DFT results

| crystal | symmetry | theory | volume [Å³/atom] |
|---|---|---|---|
| Na3LiTl4Br8 | R-3m | r²SCAN+rVV10 | 29.7 |
| tetragonal scandium manganese gallium carbide Sc2MnGaC | P4/mmm | r2SCAN meta-GGA | 15.9 |
| monoclinic CuB2F8 | C2/m | r²SCAN+rVV10 | 11.2 |
| tetragonal calcium zirconium fluoride Ca2ZrF8 | I-42m | r2SCAN meta-GGA | 13.8 |
| La5Co | C2/m | r2SCAN meta-GGA | 32.7 |
| Zr2CoB6 | Pbam | r2SCAN meta-GGA | 9.3 |
| tetragonal intermetallic RhPt6Au | P4/mmm | r2SCAN meta-GGA | 15.4 |
| hexagonal intermetallic Ca5La | P-62m | r2SCAN meta-GGA | 42.5 |
| monoclinic thallium thulium yttrium selenide Tl2TmYSe4 | P2/m | r²SCAN+rVV10 | 28.1 |
| monoclinic zinc beryllium selenide ZnBeSe2 | Cm | r2SCAN meta-GGA | 19.8 |
| DyPtAl | Pnma | r2SCAN meta-GGA | 19.4 |
| hexagonal titanium tin arsenide Ti5Sn3As | P6_3/mcm | r2SCAN meta-GGA | 18.2 |